When strontium lead titanium oxide (SrPbTi2O6) (Amm2) (-1% equibiaxial strain in (001)) is calculated with DFT (PBE) (remark: doubtful), the mean electron effective mass is 0.75 m_e.
We ran DFT (PBE) on barium lead zirconium oxide (BaPbZr2O6) (Amm2) (at 3 GPa) and found that its mean electron effective mass is 0.62 m_e.
When ZrGeSiO6 (P2) (at 10 GPa) is calculated with GLLB-SC, the mean electron effective mass is 0.70 m_e.
When potassium tin sulfide (K4SnS4) (P-43m) (+0.75% equibiaxial strain in (001)) is calculated with DFT (PBE), the mean electron effective mass is 0.42 m_e.
We ran WC on sodium lithium oxide (Na3LiO2) (Pn-3m) and found that its mean electron effective mass is 0.38 m_e.
When cubic perovskite lead metastannate is calculated with DFT-LDA, the mean electron effective mass is 0.24 m_e.
We ran RPBE on CuPt-ordered Ga2PAs and found that its mean electron effective mass is 0.05 m_e.
We ran DFT (PBE) on wurtzite magnesium telluride ((10-10) biaxial strain, ε∥ = +3%, ε⊥ = 0) and found that its mean electron effective mass is 0.17 m_e.
We ran DFT (PBE) on Ge3Si3N8 (C2) (+1.2% equibiaxial strain in (010)) and found that its mean electron effective mass is 0.33 m_e.
We ran DFT (PBE) on CaSrTi2O6 (P4mm) (-3% biaxial strain in the (001) plane) and found that its mean electron effective mass is 0.78 m_e.
When h-boron nitride (P63/mmc) (-3% equibiaxial strain in (0001)) is calculated with SCAN, the mean electron effective mass is 0.53 m_e.
We ran DFT (PBE) on an ultrathin sheet of LaYGeI2 (-0.75% in-plane biaxial strain) (remark: doubtful: the gap is so narrow that the bands may be inverted) and found that its mean electron effective mass is 0.23 m_e.